DFT results

Hf3Zr2Pt3 (space group P6_3/mcm, hexagonal) was studied in r²SCAN, where its formation energy equals -0.9 eV/atom.
BaAg2Al (space group P6_3/mmc, hexagonal) was studied in r²SCAN, where its formation energy equals -0.3 eV/atom.
Within r²SCAN, Cr2RhIr (space group I4/mmm, tetragonal) is found to have a formation energy of -0.2 eV/atom.
Within r²SCAN, Mo2CoB2 (space group P4/mbm) is found to have a formation energy of -0.4 eV/atom.
Within r2SCAN+rVV10, C14H11LiO4 (space group P-1, triclinic) is found to have a formation energy of -0.4 eV/atom.
Within r²SCAN, SrLaCu3 (space group Cmcm) is found to have a formation energy of -0.1 eV/atom.
Within r2SCAN+rVV10, C14H14Cl2N2O4Pt (space group C2/c) is found to have a formation energy of -0.3 eV/atom.
Sc2Mo4Si5 (space group Ibam) was studied in r²SCAN, where its formation energy equals -0.7 eV/atom.
Within r²SCAN, Y2CuAu4Ga3 (space group P-4m2, tetragonal) is found to have a formation energy of -0.6 eV/atom.
Within r²SCAN, Na2BaInF8 (space group P2/m, monoclinic) is found to have a formation energy of -2.9 eV/atom.
Within r²SCAN, MgGaSn (space group I4mm) is found to have a formation energy of 0.0 eV/atom.
Fe6CoPd12 (space group R-3, rhombohedral) was studied in r²SCAN, where its formation energy equals -0.1 eV/atom.
Rb3Li2UCl9 (space group P-3m1, trigonal) was studied in r2SCAN+U, where its formation energy equals -2.2 eV/atom.
La4BiNSe2 (space group Cmcm, orthorhombic) was studied in r2SCAN+rVV10, where its formation energy equals -1.8 eV/atom.
La4PdS7 (space group C2/m, monoclinic) was studied in r²SCAN, where its formation energy equals -2.1 eV/atom.
Y5AgGa2 (space group I4/mcm, tetragonal) was studied in r²SCAN, where its formation energy equals -0.5 eV/atom.